Calculated properties

With LDA, we obtain for TiHfSi2 [Pmmm] a min. optical phonon freq. at Γ (imag. as negative) of 69.14 cm-1. Calculations on epsilon-In2S3 with revPBE+D3(BJ) yield a min. optical phonon freq. at Γ (imag. as negative) of 56.38 cm-1. With EAM (force field), we obtain for fluorite-type CuAl2 (+3% biaxial strain parallel to (001), zero out-of-plane strain) a min. optical phonon freq. at Γ (imag. as negative) of 192.0 cm-1. Calculations on SnZn4SiO8 [C2/m, monoclinic] with SevenNet-0 (machine-learned potential) yield a min. optical phonon freq. at Γ (imag. as negative) of 75.03 cm-1. Calculations on HfO2 [P42/nmc] (-1% biaxial strain in the (110) plane) with WC yield a min. optical phonon freq. at Γ (imag. as negative) of 100.8 cm-1. Calculations on TiSiC2 [P63mc, hexagonal] (+3% axial strain in the [0001] direction) with PBE yield a min. optical phonon freq. at Γ (imag. as negative) of 73.75 cm-1. With PBE, we obtain for Sb3As [R-3m, rhombohedral] ((0001) in-plane biaxial strain of +1.5%) a min. optical phonon freq. at Γ (imag. as negative) of 42.80 cm-1. With PET-OMAD-S (machine-learned potential), we obtain for Al3PAsSb [P3m1, trigonal] ([0001]–[11-20] shear strain: +2.25%) a min. optical phonon freq. at Γ (imag. as negative) of 51.91 cm-1. Calculations on AlLa6Mg [P4/mmm, tetragonal] with PBEsol yield a min. optical phonon freq. at Γ (imag. as negative) of 26.66 cm-1. Calculations on B2NP [R3m, rhombohedral] with PBEsol yield a min. optical phonon freq. at Γ (imag. as negative) of 289.3 cm-1. Experiment gives CO2 (solid, Pa-3) a refractive index of 1.41 (at 589 nm). Calculations on CO2 [P6222, hexagonal] with r²SCAN+D3(BJ) yield a min. optical phonon freq. at Γ (imag. as negative) of -263.5 cm-1, an average ε∞ of 3.155, a mean long-wavelength refractive index of 1.776 and a Δn (ne − no) of 0.002. Calculations on a nanosheet of MoTe2 with Stillinger-Weber (force field) yield a min. optical phonon freq. at Γ (imag. as negative) of 116.8 cm-1. Calculations on NbGaC2 [P63mc, hexagonal] with PET-OMAD-S (machine-learned potential) yield a min. optical phonon freq. at Γ (imag. as negative) of 73.93 cm-1. Calculations on Zn2Hg2S3Se [P3m1, trigonal] with Stillinger-Weber (force field) yield a min. optical phonon freq. at Γ (imag. as negative) of 43.73 cm-1. With PBEsol, we obtain for half-Heusler NiLuSb ((111) in-plane biaxial strain of +1.2%) a min. optical phonon freq. at Γ (imag. as negative) of 156.0 cm-1. Experiment gives unstrained SnS2 (P-3m1) an electronic permittivity of 7.6 (in the basal plane, infrared reflectivity). Calculations on SnS2 [I-42d, tetragonal] ((001) in-plane biaxial strain of +2.4%) with PBE yield a min. optical phonon freq. at Γ (imag. as negative) of 65.07 cm-1 and an average ε∞ of 5.102. With SevenNet-l3i5 (machine-learned potential), we obtain for CuCdO2 [P-4m2, tetragonal] a min. optical phonon freq. at Γ (imag. as negative) of 128.2 cm-1. With BLYP, we obtain for B1 LiCl (+2% axial strain in the [111] direction) a min. optical phonon freq. at Γ (imag. as negative) of 102.1 cm-1. Calculations on ZnMgO2 [P3m1, trigonal] ((10-10) in-plane biaxial strain of +1%) with PBE yield a min. optical phonon freq. at Γ (imag. as negative) of 128.4 cm-1, an average ε∞ of 3.781 and a mean long-wavelength refractive index of 1.945. With SevenNet-l3i5+D3(BJ) (machine-learned potential), we obtain for ZnAl2SnO6 [P-3m1] (+2% biaxial strain in the (0001) plane, other dimensions held) a min. optical phonon freq. at Γ (imag. as negative) of 47.83 cm-1. Calculations on Si3Ge2Sn [P3m1, trigonal] with r²SCAN yield a min. optical phonon freq. at Γ (imag. as negative) of 60.29 cm-1. With MACE-MPA-0 (machine-learned potential), we obtain for ZrNb2CrN4 [Cm] a min. optical phonon freq. at Γ (imag. as negative) of 105.8 cm-1. With PBE, we obtain for ZrCs2F4I2 [P4/mmm, tetragonal] a min. optical phonon freq. at Γ (imag. as negative) of -97.75 cm-1. Calculations on CdBeSSe [R3m, rhombohedral] with PBEsol yield a min. optical phonon freq. at Γ (imag. as negative) of 64.16 cm-1, an average ε∞ of 6.325 and a mean long-wavelength refractive index of 2.515. Calculations on YSc4N5 [Immm, orthorhombic] with PBEsol yield a min. optical phonon freq. at Γ (imag. as negative) of 148.7 cm-1. Calculations on WTaO4 [I-4m2, tetragonal] with PBEsol yield a min. optical phonon freq. at Γ (imag. as negative) of 120.2 cm-1. Calculations on BiScO3 [I4/mcm] with MACE-MPA-0 (machine-learned potential) yield a min. optical phonon freq. at Γ (imag. as negative) of -200.5 cm-1. Calculations on Sn2ZrBa3O9 [P4/mmm, tetragonal] with PBEsol yield a min. optical phonon freq. at Γ (imag. as negative) of 74.77 cm-1. Calculations on Ta2KRbO6 [Amm2, orthorhombic] with MACE-MPA-0 (machine-learned potential) yield a min. optical phonon freq. at Γ (imag. as negative) of -39.16 cm-1. Calculations on Sn3S5Se [P3m1, trigonal] with PET-OMAD-S+D3(BJ) (machine-learned potential) yield a min. optical phonon freq. at Γ (imag. as negative) of 31.11 cm-1. Calculations on Al9ScLu2 [P-3m1, trigonal] with PET-MAD-S 1.6 (machine-learned potential) yield a min. optical phonon freq. at Γ (imag. as negative) of 85.02 cm-1. With PET-MAD-S 1.6 (machine-learned potential), we obtain for Zr4HfC2N3 [Cm, monoclinic] a min. optical phonon freq. at Γ (imag. as negative) of 123.3 cm-1.